Simulation summary

cubic boron nitride (F4̄3m, cubic), B-site W, charge +1, 2 unpaired electrons, no free-carrier scattering, 1e20 defects/cm³ / HSE06 (partly with r2SCAN force constants) + T-matrix and Boltzmann transport (remark: the same calculation in r2SCAN missed its lab check on dopants that give free carriers; the defect's scattering is probably a little low; leaves out scattering by the defect's spin or reorientation; from a small supercell, whose images affect the defect strongly) / lattice thermal conductivity κL at 200 K 310 W/m-K / lattice thermal conductivity κL at 400 K 292 W/m-K / lattice thermal conductivity κL at 600 K 261 W/m-K
β-silicon nitride (P6₃/m, hexagonal), Si-site Ta, net spin 0 μB at charge -1 and 1 μB at charge -2 / HSE06 + one-dimensional multiphonon theory (remark: the spin is unsure; other routes probably dominate; such values missed their lab check badly, and real capture can be far faster) / electron trapping cross-section at room temperature, direct multiphonon mechanism, trap charge -1 before capture 3.3e-20 cm² / electron trapping cross-section at 150 K, direct multiphonon mechanism, trap charge -1 before capture 5.5e-21 cm² / electron trapping cross-section at 450 K, direct multiphonon mechanism, trap charge -1 before capture 6.8e-20 cm² / electron capture coefficient Cn at room temperature by direct multiphonon capture, initial charge state -1 4.5e-13 cm³/s / thermal activation energy of σn near 300 K, electron capture at q = -1 0.05 eV
NH₃* on CH₂CHCH₂-precovered Rh(111), 2.0 CH₂CHCH₂ nm⁻², 1.01 nm² cell / rev-vdW-DF2 / total net Bader charge summed over the adsorbate atoms 0.16 e / ΔWF on adsorption -0.61 eV / largest harmonic frequency of the adsorbed species 3437 cm⁻¹
amorphous InGaZnO₄, metal with a share of the trapped electrons at interstitial H (charge -1; with two electrons trapped on metals) / LAK ΔSCF on r2SCAN geometries (remark: not checked against measurements; a learned potential made the glass; without the cell's charged background, about 0.2 eV higher per unit of positive charge; some sites may ionize in a larger cell; some sites include a lasting rearrangement of the glass; most sites are probably less stable than at charge +1) / Ga 2p core-level shift (CLS) averaged over 18 Ga sites and referenced to the mean Ga binding energy in the defect-free film -0.58 eV / minimum Ga 2p core-level shift (CLS) across 18 Ga sites, referenced to the mean Ga binding energy in the defect-free film -1.13 eV / Ga 2p core-level shift (CLS) from the mean Ga 2p BE of the defect-free film, maximum across the 18 sites that are Ga -0.14 eV
bare W(110), reaction Mo(CO)6 → Mo(CO)5* + CO* at a full inhibitor layer of butyltrihydroxysilane (bound by Si(nBu)(OH)3 → SiC4H11O3* + ½ H2; 5.4 per nm²), less one molecule per cell,, 1.48 nm² cell / rev-vdW-DF2//r2SCAN+rVV10 (remark: not checked against measurements; other bonds change too; the inhibitors move aside, over an unknown barrier; the reference layer relaxed to a lower form) / E(adsorbed products) − E(separated reactants) 1.08 eV
bare Mo(110) surface, reaction Mo(CO)6 → Mo(CO)5* + CO* at a full inhibitor layer of aniline (bound by aniline → C6H6N* + ½ H2; 2.6 per nm²), 1.54 nm² cell, gas at 10 Pa / transition-state theory on r2SCAN+rVV10 (remark: not checked against measurements; with estimated vibrations) / Ea(from adsorbed state, 250 °C) in the Arrhenius rate law 1.19 eV / log10 of the frequency factor for reaction of the adsorbed molecule in s⁻¹ at 250 °C 9.0 / log10 of the rate constant from the adsorbed state in s⁻¹ at 250 °C -2.5 / log kb (base 10, backward reaction, s⁻¹) at 250 °C -3.4 / decadic logarithm of the reaction probability per incident molecule at 250 °C -14.9
t-phase ZrO₂ (space group P42/nmc) with 6.25 cation% Al and 3.12 cation% W, stress-free, one quasi-random Zr29Al2WO64 cell / r2SCAN+rVV10 (remark: this method missed its lab check; the tetragonal cell is distorted, and is tetragonal only on average) / direction-averaged clamped-strain static permittivity 39.8 / smallest principal component of the clamped static dielectric tensor 18.7 / median principal value of the static relative permittivity tensor, constant strain 43.4 / largest principal static dielectric constant at fixed strain 57.4
MoCl₄ surface species on an MoSi₂(112) slab (tetragonal, Si-terminated) / rev-vdW-DF2 / d(Mo_ads–Si_surf), shortest 2.43 Å / shortest molybdenum-molybdenum bond from adsorbate to surface 3.08 Å / d(Cl_ads–Si_surf), shortest 2.23 Å / maximum Mo–Cl bond distance in the adsorbate 2.62 Å
gaseous Si(CF3)3, name: tris(trifluoromethyl)silicon / ωB97M-V//ωB97X-D3(BJ) (remark: not checked against measurements) / vertical IP 10.24 eV / IE_ad (rearranged cation structure) 6.23 eV / vertical electron affinity (VEA) 2.86 eV / vertical electron detachment energy of the anion 4.35 eV
the aqueous cleavage of the Si-Ge bond of Si(OSiH3)(GeH3)2-GeH3 (a cluster model of SiGe under its native oxide) by HF, 3 further explicit waters, etchant at 1 mol/L, an alternative to the lowest path found, associative path / LC-ωPBE-D3(BJ)/SMD//B3LYP-D4 (remark: this method missed its lab check; ωB97M-V's barriers for Ge and SiGe are far above those from measured etch rates) / Gibbs free energy of activation ΔG‡ at 25 °C for the greatest climb from the reactants or any previously reached minimum 97.6 kJ mol⁻¹
SiO₂/Si(001) (model 2), Si atom (bonded to 2 O at 1.61 to 1.62 Å and 2 Si at 2.42 to 2.45 Å; 0.6 Å from the defect's centre; 1.3 Å into the Si from the interface) at a regular Si-Si bond with added Cl (charge -1; 1.1 Å into the Si from the interface) in a stack / HSE06 (remark: one small model of the interface; the passivant doesn't stay bonded at the defect) / ground-state IAO charge of Si 1.04 e
amorphous SiO2 with 4.1 OH per nm², reaction O-[C3H9Si]* + InMe3 → O-InMe2* + [C3H9Si]Me (InMe3 = trimethylindium) at a full inhibitor layer of (dimethylamino)trimethylsilane (bound by SiMe3(NMe2) + H* → SiC3H9* + C2H7N; 2.8 per nm²), less one molecule per cell,, 1.45 nm² cell / ωB97M-V//r2SCAN+rVV10 (remark: not checked against measurements; one patch of a glass that a learned potential made; the slab has a lower form) / apparent activation energy relative to the separated reactants 1.41 eV / activation barrier from the adsorbed state 2.15 eV / E(adsorbed products) − E(separated reactants) -0.46 eV / net reaction energy with reactants and products at infinite separation 0.15 eV
Si(100)-(2×1):H with one H per dimer atom, inhibitor layer of butylphosphonic acid (bound by BuPO3H2 + H* → PC4H10O3* + H2), 1.18 nm² cell / optB88-vdW//r2SCAN+rVV10 (remark: r2SCAN+rVV10 missed its lab check on layers' densities and losses; this layer may not form) / mean reaction energy of the molecules added between 0 and 0.8 per nm² -1.35 eV / mean reaction energy of the molecules added between 0.8 and 1.7 per nm² -1.84 eV / mean reaction energy of the molecules added between 1.7 and 2.5 per nm² -1.88 eV / mean reaction energy of the molecules added between 2.5 and 3.4 per nm² -1.82 eV / mean reaction energy of the molecules added between 3.4 and 4.2 per nm² -2.07 eV / mean reaction energy of the molecules added between 4.2 and 5.1 per nm² -1.25 eV
the aqueous reaction H3PO4 + Ga(OH)2(AsH2)(H2O) → P(O)(OH)2(OGa(OH)2(H2O)) + AsH3, undissociated molecules at 1 mol/L in pure water, no explicit solvent / r2SCAN-D4/SMD//B3LYP-D4 (remark: checked against only a few measurements) / reaction Gibbs energy ΔrG at 25 °C -40.7 kJ mol⁻¹
clean NiAl(110) slab, C atom (in CO; bonded to O, and to Ni of the surface) of reacted W(CO)6 (split into C5O5W (on Al and Ni) and CO (on Ni)), coverage 1.08 per nm² / r2SCAN on r2SCAN+rVV10 geometries (remark: other products may be lower) / net Bader charge of the carbon atom in the ground state 0.89 e / C Bader charge (core-hole state, incl. hole charge) 0.19 e / core-hole-induced increase in the adsorbate's Bader electron count (overestimates CT) 1.12
amorphous In-Ga-O with In:Ga = 3:1, O atom (bonded to 3 In and 1 Ga at 1.87 to 2.26 Å), defect-free, quenched sample 4 / HSE06 on r2SCAN geometries (remark: such values missed their lab check; a learned potential made the glass) / ¹⁷O QCC (C_Q) -2.09 MHz
amorphous Ga-Zn oxide (Ga:Zn = 1:2), Zn atom (with a share of the trapped electrons; neighbours O at 2.08, 2.10, 2.14 and 2.20 Å; nearest metal Zn at 2.52 Å; 4.44 Å from the defect) at interstitial H (charge -1; as a hydroxyl; nearest metals Ga at 2.4 Å, Zn at 2.5 Å, Zn at 2.5 Å, Zn at 2.6 Å and Zn at 3.0 Å) / r2SCAN (remark: such values missed their lab check; a learned potential made the glass; it may ionize in a larger cell; metals trap two of the electrons, and in HSE06 such forms are almost never as stable as charge +1) / ⁶⁷Zn C_Q 16.9 MHz / quadrupolar asymmetry parameter ηQ 0.43
initial complex formed between GeCl₄ and N₂H₄ in the gas phase before protolytic cleavage to GeCl₃NHNH₂ and HCl, singlet / ωB97X-D3(BJ) / ΔS(298 K, 1 bar) relative to separated reactants -155.7 J/(mol K) / net charge of the first reactant fragment from Hirshfeld population analysis -0.26 e
acetylacetone (enol) adsorbed on bare rutile SnO2(110), coverage 0.78 per nm², reacted: split into C5H7O2 (on Sn) and H (on O), 1 O-H bond opened / rev-vdW-DF2//r2SCAN+rVV10 (remark: depends on the slab's thickness; other products may be lower) / adsorption energy with surface reaction, referenced to the gas-phase molecule (exothermic negative) -2.56 eV
hydrogen interstitial in a-Ga₂O₃, charge +1, as a hydroxyl whose O is bonded to Ga at 1.89 Å, Ga at 1.92 Å, with the next O 2.11 Å from H / r2SCAN (remark: a learned potential made the glass; this method's wavenumbers just missed their lab check) / O-H stretching frequency in the harmonic approximation 3599 cm⁻¹ / length of the O–H bond 0.973 Å / H Bader charge 0.61 e
reaction cyclo[CH(SiCl2)CHCHCHCH]* → cyclo[CH(SiCl)CHCHCHCH]* + Cl* on Si-terminated ZrSi2(021) (axes c < a < b) / r2SCAN+rVV10//rev-vdW-DF2 (remark: not checked against measurements) / energy of reaction with all species adsorbed separately -0.67 eV
amorphous In-Zn-O with In:Zn = 5:1, In atom (bonded to 5 O; to 4 O without the defect; 2.43 Å from the defect) at interstitial H (charge -1; as a hydroxyl; nearest metals In at 2.4 Å, In at 2.6 Å, In at 2.6 Å, In at 2.9 Å and In at 3.0 Å) / r2SCAN (remark: not checked against measurements; a learned potential made the glass; it may ionize in a larger cell; metals trap two of the electrons, and in HSE06 such forms are almost never as stable as charge +1; includes a lasting rearrangement of the glass; without the cell's charged background, about 0.2 eV higher per unit of positive charge; with the core hole its sign may differ) / initial-state In 1s binding energy relative to the average for indium in the defect-free film 0.20 eV / initial-state chemical shift of the In 1s XPS binding energy from the same atom's defect-free value 0.38 eV
reactant complex of the gas-phase reaction Mo(cyclo[CH2CHCHCHCHCHCH])(CO)2 + cyclo[NHSiH2NHSiH2] → MoH(cyclo[CH2CHCHCHCHCHCH])(cyclo[NSiH2NHSiH2])(CO)2, singlet; second reactant: a molecular model of a silazane ring of two Si; surface modeled: silicon nitride / ωB97X-D3(BJ) / net charge of the first reactant fragment from Hirshfeld population analysis 0.21 e
wurtzite zinc oxide (P6₃mc, hexagonal), Zn-site Na / HSE06 (remark: this charge state isn't settled) / shortest Na–O bond length, q = -1 2.16 Å / off-center displacement of Na (charge state -1) 0.01 Å